DFT results

Y2Ni2Ga7Ge (yttrium nickel gallium germanide) [I4mm, #107] by DFT-r2SCAN => 4p orbital population per Ga atom (occupied states) 2.1, occupied Ga 4p band centre relative to EF -3.76 eV, 4s orbital population per Ge atom (occupied states) 1.4, occupied Ge 4s band centre relative to EF -8.39 eV, 4p orbital population per Ge atom (occupied states) 2.6, occupied Ge 4p band centre relative to EF -3.08 eV
BaCaRh2N2 (barium calcium rhodium nitride) [P-4m2, #115] by DFT-r2SCAN => 5p orbital population per Ba atom (occupied states) 6.0, occupied Ba 5p band centre relative to EF -13.02 eV, 4d orbital population per Rh atom (occupied states) 8.0, occupied Rh 4d band centre relative to EF -2.33 eV, 2p orbital population per N atom (occupied states) 4.2, occupied N 2p band centre relative to EF -4.08 eV